First-principles data

At the DFT-LDA level, ScNi2Sb(10-10) surface (space group P63/mmc) (7.2 Å film) (remark: doubtful: it includes the strain energy of another functional's geometry) shows a surface energy of 1.97 J/m2. At the DFT-LDA level, Hf2Ge(1 0 1) surface (space group I4/mcm) (4.1 Å film) (remark: doubtful: it includes the strain energy of another functional's geometry) shows a surface energy of 2.34 J/m2. According to r2SCAN meta-GGA, the (001) surface of BaSiTe3 (space group P-1) (7.9 Å film) has a surface energy of 0.22 J/m2. According to GGA-PBEsol, Mg4SnSb(1 0 1) surface (space group P4/mmm) (7.8 Å film) has a surface energy of 0.45 J/m2. According to HSE06 hybrid DFT, Co2Ge3O8(1 1 0) surface (space group C2/m) (14.7 Å film) has a surface energy of 1.14 J/m2. At the r2SCAN+rVV10+SOC level, AuCu2(0 0 1) surface (space group I41/amd) (5.7 Å film) shows a surface energy of 1.54 J/m2. At the r2SCAN+rVV10 level, BaFe2H6(10-11) surface (space group P6/mmm) (9.2 Å film) (remark: doubtful: it includes the strain energy of another functional's geometry) shows a surface energy of 0.80 J/m2. At the HSE12 level, FeRhPd(1 1 0) surface (space group P4/nmm) (3.8 Å film) (remark: doubtful: it includes the strain energy of another functional's geometry) shows a surface energy of 1.73 J/m2. According to HSE06 hybrid DFT, CoPtNi3(1 1 0) surface (space group I4mm) (7.3 Å film) (remark: doubtful: it includes the strain energy of another functional's geometry) has a surface energy of 1.53 J/m2. At the r2SCAN meta-GGA level, SrPtGa3(1 0 0) surface (space group I4mm) (10.9 Å film) shows a surface energy of 0.97 J/m2. According to HSE06 hybrid DFT, Hf5VRu4(1 1 0) surface (space group P4/mmm) (4.5 Å film) (remark: not the ground state; doubtful: it includes the strain energy of another functional's geometry) has a surface energy of 2.25 J/m2. According to PET-OMAD-S (machine-learned potential), InGa4As3Sb2(11-20) surface (space group R3m) (8.4 Å film) has a surface energy of 0.51 J/m2.